Calculations on an O atom (neighbours Ga at 1.85 Å (which has 4 O), Ga at 1.88 Å (5 O), In at 2.30 Å (6 O), In at 2.44 Å (6 O)) in In-Ga-O in the amorphous phase (In:Ga at. ratio 3:1) (pristine structure from quench run 8, 1 eV line broadening, absolute energy scale set by the measured peak of ZnO) with LAK with a full core hole on r2SCAN geometries (remark: not checked against measurements; a learned potential made the glass) yield a X-ray absorption cross-section σ at O K-edge peak 1 of 4 of 1.22 Mb, a X-ray absorption cross-section σ at the 2nd of 4 O K-edge peaks of 0.68 Mb, a peak absorption cross section σ_peak at the oxygen K edge (3rd peak out of 4) of 0.82 Mb and an O K-edge absorption cross section at the 4th of 4 peaks of 0.38 Mb.
With LAK with a full core hole on r2SCAN geometries, we obtain for an O atom (neighbours Ga at 1.85 Å (which has 4 O), Zn at 1.90 Å (4 O), Zn at 2.07 Å (5 O)) in amorphous InGaZnO4 cooled from the melt at 3 K/ps (pristine structure from quench run 5, 1 eV line broadening, absolute energy scale set by the measured peak of ZnO) (remark: not checked against measurements; a learned potential made the glass) a X-ray absorption cross-section σ at O K-edge peak 1 of 3 of 1.38 Mb, a X-ray absorption cross-section σ at the 2nd of 3 O K-edge peaks of 0.53 Mb and a peak absorption cross section σ_peak at the oxygen K edge (3rd peak out of 3) of 0.45 Mb.
Calculations on an O atom (neighbours Ga at 1.81 Å (which has 4 O), Ga at 1.84 Å (5 O), Zn at 2.06 Å (4 O); 3.53 Å from the defect) at an O vacancy (charge 0; the missing O was bonded to 2 Ga and 1 Zn; nearest metals Ga at 1.4 Å, Ga at 1.6 Å, Zn at 2.4 Å, Ga at 3.1 Å and Ga at 3.3 Å) in Ga-Zn-O in the amorphous phase (Ga:Zn at. ratio 2:1) (spectral broadening 1 eV, measured ZnO peak used as the energy calibration standard) with LAK with a full core hole on r2SCAN geometries (remark: not checked against measurements; a learned potential made the glass) yield a X-ray absorption cross-section σ at O K-edge peak 1 of 4 of 0.98 Mb, a X-ray absorption cross-section σ at the 2nd of 4 O K-edge peaks of 0.64 Mb, a peak absorption cross section σ_peak at the oxygen K edge (3rd peak out of 4) of 0.58 Mb and an O K-edge absorption cross section at the 4th of 4 peaks of 0.34 Mb.
With LAK with a full core hole on r2SCAN geometries, we obtain for an O atom (neighbours Ga at 1.80 Å (which has 4 O), Ga at 1.89 Å (5 O), Ga at 1.97 Å (5 O)) in a-InGaZnO (In:Ga:Zn = 1:2:1) (pristine structure from quench run 8, 1 eV line broadening, absolute energy scale set by the measured peak of ZnO) (remark: not checked against measurements; a learned potential made the glass) a X-ray absorption cross-section σ at O K-edge peak 1 of 3 of 1.06 Mb, a X-ray absorption cross-section σ at the 2nd of 3 O K-edge peaks of 0.66 Mb and a peak absorption cross section σ_peak at the oxygen K edge (3rd peak out of 3) of 0.55 Mb.
Calculations on an O atom (of a hydroxyl; neighbours Ga at 1.83 Å (which has 4 O), In at 2.16 Å (6 O), In at 2.26 Å (7 O); H at 1.110 Å; 1.11 Å from the defect) at interstitial H (charge +1; as a hydroxyl; nearest metals Ga at 2.4 Å, Ga at 2.5 Å, In at 2.6 Å, In at 2.6 Å and In at 2.7 Å) in In-Ga-O in the amorphous phase (In:Ga at. ratio 1:1) (spectral broadening 1 eV, measured ZnO peak used as the energy calibration standard) with LAK with a full core hole on r2SCAN geometries (remark: not checked against measurements; a learned potential made the glass) yield a X-ray absorption cross-section σ at O K-edge peak 1 of 2 of 1.00 Mb and a X-ray absorption cross-section σ at the 2nd of 2 O K-edge peaks of 1.35 Mb.
Calculations on an O atom (neighbours Zn at 1.95 Å (which has 4 O), Ga at 1.96 Å (5 O), Zn at 1.97 Å (4 O), Zn at 2.07 Å (4 O)) in a-InGaZnO (In:Ga:Zn = 3:1:2) (pristine structure from quench run 7, 1 eV line broadening, absolute energy scale set by the measured peak of ZnO) with r2SCAN with a full core hole (remark: not checked against measurements; a learned potential made the glass) yield a X-ray absorption cross-section σ at O K-edge peak 1 of 4 of 1.29 Mb, a X-ray absorption cross-section σ at the 2nd of 4 O K-edge peaks of 0.77 Mb, a peak absorption cross section σ_peak at the oxygen K edge (3rd peak out of 4) of 0.50 Mb and an O K-edge absorption cross section at the 4th of 4 peaks of 0.43 Mb.
With r2SCAN with half a core hole, we obtain for an O atom (neighbours Ga at 1.94 Å (which has 5 O), Ga at 2.08 Å (6 O), In at 2.14 Å (6 O), In at 2.29 Å (6 O)) in amorphous In-Ga-Zn oxide (In:Ga:Zn = 3:2:1) (defect-free, quenched sample 5, 1 eV broadening, energy scale calibrated to ZnO's measured peak) (remark: not checked against measurements; a learned potential made the glass) a X-ray absorption cross-section σ at O K-edge peak 1 of 2 of 1.11 Mb and a X-ray absorption cross-section σ at the 2nd of 2 O K-edge peaks of 1.35 Mb.
With r2SCAN with half a core hole, we obtain for an O atom (neighbours Ga at 1.83 Å (which has 4 O), Ga at 1.99 Å (5 O), In at 2.18 Å (6 O)) in a-InGaZnO (In:Ga:Zn = 2:3:1) (pristine structure from quench run 7, 1 eV line broadening, absolute energy scale set by the measured peak of ZnO) (remark: not checked against measurements; a learned potential made the glass) a X-ray absorption cross-section σ at O K-edge peak 1 of 3 of 0.93 Mb, a X-ray absorption cross-section σ at the 2nd of 3 O K-edge peaks of 1.07 Mb and a peak absorption cross section σ_peak at the oxygen K edge (3rd peak out of 3) of 0.45 Mb.
Calculations on an O atom (of a hydroxyl; neighbours Ga at 2.04 Å (which has 5 O), Zn at 2.08 Å (4 O); H at 0.979 Å; 0.98 Å from the defect) at interstitial H (charge +1; as a hydroxyl; nearest metals Ga at 2.4 Å, Zn at 2.5 Å, Zn at 2.6 Å, Zn at 2.8 Å and Ga at 2.9 Å) in Ga-Zn-O in the amorphous phase (Ga:Zn at. ratio 1:2) (spectral broadening 1 eV, measured ZnO peak used as the energy calibration standard) with LAK with a full core hole on r2SCAN geometries (remark: not checked against measurements; a learned potential made the glass; includes a lasting rearrangement of the glass) yield a X-ray absorption cross-section σ at O K-edge peak 1 of 2 of 1.05 Mb and a X-ray absorption cross-section σ at the 2nd of 2 O K-edge peaks of 1.10 Mb.
With r2SCAN with half a core hole, we obtain for an O atom (neighbours Zn at 1.94 Å (which has 4 O), In at 2.10 Å (6 O), In at 2.13 Å (6 O), In at 2.32 Å (6 O)) in a-InGaZnO (In:Ga:Zn = 2:1:3) (pristine structure from quench run 1, 1 eV line broadening, absolute energy scale set by the measured peak of ZnO) (remark: not checked against measurements; a learned potential made the glass) a X-ray absorption cross-section σ at O K-edge peak 1 of 2 of 0.94 Mb and a X-ray absorption cross-section σ at the 2nd of 2 O K-edge peaks of 1.19 Mb.
Calculations on an O atom (neighbours Ga at 1.89 Å (which has 4 O), Ga at 1.98 Å (4 O), Ga at 1.98 Å (4 O), In at 2.57 Å (5 O); 2.51 Å from the defect) at an O vacancy (charge +2; the missing O was bonded to 2 In and 1 Ga; nearest metals Ga at 2.2 Å, In at 2.5 Å, In at 2.6 Å, Ga at 3.1 Å and In at 3.4 Å) in amorphous In-Ga-Zn oxide (In:Ga:Zn = 1:4:1) (1 eV broadening, energy scale calibrated to ZnO's measured peak) with r2SCAN with half a core hole (remark: not checked against measurements; a learned potential made the glass) yield a X-ray absorption cross-section σ at O K-edge peak 1 of 2 of 1.23 Mb and a X-ray absorption cross-section σ at the 2nd of 2 O K-edge peaks of 1.45 Mb.
With r2SCAN with half a core hole, we obtain for the mean spectrum of 8 random O atoms in In-Zn-O in the amorphous phase (In:Zn at. ratio 1:5) (pristine structure from quench run 5, 1 eV line broadening, absolute energy scale set by the measured peak of ZnO) (remark: not checked against measurements; a learned potential made the glass) a maximum cross section σ_max of the sole O K-edge absorption peak of 1.10 Mb.
Calculations on the mean spectrum of 8 random O atoms in In-Ga-O in the amorphous phase (In:Ga at. ratio 1:5) (pristine structure from quench run 6, 1 eV line broadening, absolute energy scale set by the measured peak of ZnO) with r2SCAN with half a core hole (remark: not checked against measurements; a learned potential made the glass) yield a maximum cross section σ_max of the sole O K-edge absorption peak of 1.08 Mb.
Calculations on an O atom (neighbours Ga at 1.91 Å (which has 5 O), Ga at 1.92 Å (4 O), Ga at 1.96 Å (4 O); 2.16 Å from the defect) at an O vacancy (charge +2; the missing O was bonded to 3 Ga; nearest metals Ga at 1.9 Å, Ga at 2.4 Å, Ga at 2.7 Å, Ga at 3.0 Å and Ga at 3.2 Å) in amorphous Ga2O3 (spectral broadening 1 eV, measured ZnO peak used as the energy calibration standard) with r2SCAN with half a core hole (remark: not checked against measurements; a learned potential made the glass) yield a X-ray absorption cross-section σ at O K-edge peak 1 of 4 of 1.47 Mb, a X-ray absorption cross-section σ at the 2nd of 4 O K-edge peaks of 1.07 Mb, a peak absorption cross section σ_peak at the oxygen K edge (3rd peak out of 4) of 0.64 Mb and an O K-edge absorption cross section at the 4th of 4 peaks of 0.43 Mb.
Calculations on an O atom (neighbours In at 2.06 Å (which has 5 O), In at 2.11 Å (5 O), In at 2.15 Å (5 O)) in amorphous In-Ga-Zn oxide (In:Ga:Zn = 10:1:1) (defect-free, quenched sample 5, 1 eV broadening, energy scale calibrated to ZnO's measured peak) with LAK with a full core hole on r2SCAN geometries (remark: not checked against measurements; a learned potential made the glass) yield a X-ray absorption cross-section σ at O K-edge peak 1 of 2 of 0.82 Mb and a X-ray absorption cross-section σ at the 2nd of 2 O K-edge peaks of 0.75 Mb.
With LAK with a full core hole on r2SCAN geometries, we obtain for an O atom (neighbours Zn at 1.86 Å (which has 3 O), Zn at 1.95 Å (4 O), Zn at 2.02 Å (4 O), Zn at 2.12 Å (5 O); 2.69 Å from the defect) at an O vacancy (charge +2; the missing O was bonded to 1 In and 3 Zn; nearest metals Zn at 2.2 Å, Zn at 2.4 Å, Zn at 2.4 Å, In at 2.6 Å and Zn at 3.1 Å) in In-Zn-O in the amorphous phase (In:Zn at. ratio 1:3) (spectral broadening 1 eV, measured ZnO peak used as the energy calibration standard) (remark: not checked against measurements; a learned potential made the glass) a X-ray absorption cross-section σ at O K-edge peak 1 of 5 of 0.95 Mb, a X-ray absorption cross-section σ at the 2nd of 5 O K-edge peaks of 0.60 Mb, a peak absorption cross section σ_peak at the oxygen K edge (3rd peak out of 5) of 0.52 Mb, an O K-edge absorption cross section at the 4th of 5 peaks of 0.60 Mb and an O K-edge absorption cross section at the 5th of 5 peaks of 0.60 Mb.